First-principles data

## cubic InAg4Sr (space group F-43m)
PET-OMat-S (machine-learned potential) results
K0: 55 GPa

## rhombohedral Lu2SiS (space group R-3m)
DFT (PBEsol) results
lowest ω_opt(Γ) (< 0 if imaginary): 99.66 cm-1

## monoclinic InAgS2O8 (space group C2/m)
DFT (r2SCAN) results
calculated minimum direct energy gap: 3.151 eV

## HfTiSi4 (space group C2/m)
HISS results
calculated band gap: 0.00 eV

## rhombohedral ordered Hg0.25Cd0.75S0.25Te0.75 (space group R3m)
HISS results
volume: 32.2 Å³/atom

## cubic GaLiC (space group F-43m)
PBEsol+D3(BJ) results
electron effective mass: 0.29 m₀

## zinc-blende ZnS (space group F-43m), +3% uniaxial strain along [110], other dimensions held
DFT (r2SCAN) results
strain energy: 6.921 meV per atom
uniaxial stress σ (positive in tension): 3.876 GPa

## monoclinic Ga2ZnS2Te2 (space group C2)
DFT (r2SCAN) results
formation energy per atom: -0.64 eV atom⁻¹

## cubic W2MoTa (space group Fm-3m)
rMS-RPBEl results
formation energy per atom: -0.08 eV atom⁻¹

## tetragonal ZnPd6Hf (space group P4/mmm)
DFT (r2SCAN) results
volume: 15.2 Å³/atom

## tetragonal IrSrSi (space group P4/nmm)
DFT (PBEsol) results
in-plane ρ0 × λ (⊥ c): 22.20 10⁻¹⁶ Ω m²
bulk resistivity × MFP, c direction: 13.72 10⁻¹⁶ Ω m²
Poisson's ratio (Voigt–Reuss–Hill average): 0.159
longitudinal sound speed in the polycrystalline material: 3.573 km s⁻¹
transverse sound velocity vt of the polycrystalline aggregate: 2.275 km s⁻¹
Debye temperature (elastic): 261.4 K

## hexagonal chromium monosulfide (CrS) (space group P63/mmc)
BLYP results
remark: not the ground state
D(E) averaged from about 0.2 eV below to about 0.2 eV above EF: 0.634 states/eV per atom
average electron speed at the Fermi level: 3.334 10⁵ m/s
DOS spin polarization near EF: 36.32 %
maximum spin magnetic moment on a single atom: 3.492 Bohr magnetons
measured: CrS (monoclinic, C2/c): ordered moment 3.4 μB (for Cr, neutron diffraction)